Simulation summary

| Crystal | Symmetry | Method | Average volume per atom [Å³ per atom] |
|---|---|---|---|
| Ga₄AlN₄As | I-4m2, No. 119 | DFT (PBEsol) | 13.0 |